DFT results

| Formula | Case | Theory | Remark | ⁵⁷Fe hyperfine coupling constant A<sub>1</sub> (principal values A<sub>1</sub>, A<sub>2</sub>, A<sub>3</sub> in order of increasing magnitude) [MHz] | ⁵⁷Fe hyperfine coupling constant A<sub>2</sub> (principal values A<sub>1</sub>, A<sub>2</sub>, A<sub>3</sub> in order of magnitude) [MHz] | Largest-magnitude principal component of A(⁵⁷Fe) [MHz] | ⁵⁷Fe Fermi contact hyperfine term due to core spin polarization [MHz] |
|---|---|---|---|---|---|---|---|
| gallium nitride | iron–vacancy complex (Fe<sub>Ga</sub>–V<sub>N</sub>), charge 0, spin 2, about Cs symmetry, nucleus: Fe with 3 N at 1.99 to 2.03 Å, part of the defect and with the most spin | hybrid DFT (HSE06) | transition-metal guests' couplings missed their lab check; the orbital term is left out, and may be large | -0.03 | -15.9 | -17.2 | -29.9 |
| 4H-silicon carbide | silicon-site iron, 4H polytype, charge 0, spin 2, on the hexagonal site of Si, about Cs symmetry, nucleus: Fe with 4 C at 1.98 Å, part of the defect and with the most spin | hybrid DFT (HSE06) | transition-metal guests' couplings missed their lab check; the orbital term is left out, and may be large | -6.16 | -9.51 | -13.9 | -29.1 |